Computed values

Within GGA-PBEsol, Ba<sub>3</sub>OP<sub>2</sub>Zn [No. 123] (at 4.5 GPa) (remark: doubtful: the gap is so narrow that the bands may be crossed or inverted) is found to have a calculated electronic band gap of 0.14 eV.
Within mBEEF, Ta2W3 [I4/mmm] is found to have a calculated electronic band gap of 0.00 eV.
ordered GeSe<sub>0.5</sub>Te<sub>0.5</sub> [No. 31] was studied in HSE12, where its calculated electronic band gap equals 0.94 eV.
CdGa<sub>2</sub> [No. 139] was studied in r²SCAN+SOC, where its calculated electronic band gap equals 0.00 eV.
Within SCC-DFTB+LJ (tight binding), C<sub>20</sub>H<sub>14</sub>N<sub>4</sub> [No. 2] (at 3 GPa) is found to have a calculated electronic band gap of 2.22 eV.
BiIn<sub>2</sub>Te<sub>6</sub>Y [No. 8] (cell parameters taken from BiIn<sub>2</sub>SbTe<sub>6</sub>) was studied in HSE06+D3(BJ), where its calculated electronic band gap equals 0.68 eV.
Cu<sub>3</sub>La<sub>3</sub>Sb<sub>4</sub> [No. 220] ((110)-plane biaxial strain: -0.75%) was studied in LDA, where its calculated electronic band gap equals 0.24 eV.
NaLaIn2I6 [R3] (-3% uniaxial strain along [0001]) was studied in HSE, where its calculated electronic band gap equals 3.48 eV.
SrSnF6 [R-3] was studied in WC, where its calculated electronic band gap equals 5.70 eV.
NbO<sub>7</sub>Y<sub>3</sub> [No. 63] was studied in r²SCAN+D3(BJ), where its calculated electronic band gap equals 3.33 eV.
Within HSE06+D3(BJ), C<sub>3</sub>S<sub>8</sub> [No. 2] (at 1.5 GPa) is found to have a calculated electronic band gap of 1.98 eV.
Ir<sub>4</sub>Pd<sub>3</sub>V [No. 139] was studied in WC+SOC, where its calculated electronic band gap equals 0.00 eV.
Within revTPSS, Hf2PdSi2 [P4/mbm] is found to have a calculated electronic band gap of 0.00 eV.
CoMoPd<sub>2</sub> [No. 123] was studied in PBEsol+DMFT, where its calculated electronic band gap equals 0.00 eV.
GaCoF6 [R-3] (-1.5% uniaxial strain along [0001]) was studied in PBEsol+DMFT, where its calculated electronic band gap equals 5.48 eV.
Within vdW-DF2, Sb<sub>2</sub>Se<sub>2</sub>Te [No. 12] (remark: doubtful: the gap is so narrow that the bands may be crossed or inverted) is found to have a calculated electronic band gap of 0.14 eV.